Calculated properties

| crystal | system | theory | remark | ΔrS(298 K, 1 bar) [J/(mol K)] | reaction zero-point energy change ΔE_ZPE [kJ/mol] |
|---|---|---|---|---|---|
| gas-phase silylation WH2Cp2 + SiH4 → WH2(SiH3)Cp + CpH | - | ωB97X-D3(BJ) | a ground state's spin is unsure | 85.3 | -5.0 |
| gas-phase abstraction Ru(EtCp)(dmpd) + CH3 → Ru(cyclo[C(CHCH3)CHCHCHCH])(dmpd) + CH4 | dmpd: 2,4-dimethylpentadienyl | ωB97X-D3(BJ) | - | 8.9 | 1.4 |